[r2SCAN meta-GGA] interstitial O at the Σ7 (21-30) twin boundary in WC-type TaN, 0.90 nm² per solute atom (remark: not checked against measurements): segregation energy from an interstitial site in bulk TaN (negative if bound) (most stable site) = -4.00 eV
[HSE06 hybrid DFT] interstitial H near the interface of amorphous SiO2 on β-Ga2O3(-201), 5.9 Å into the amorphous SiO2 from interface 2, bonded to 1 O at charge +1, bonded to 1 Si at charge -1 (remark: one site in one model; one charge is only metastable; its depth differs with its charge; this method missed its lab check; includes rebonding): mass-weighted displacement ΔQ between the charge states (+1/0) = 4.4 amu^½ Å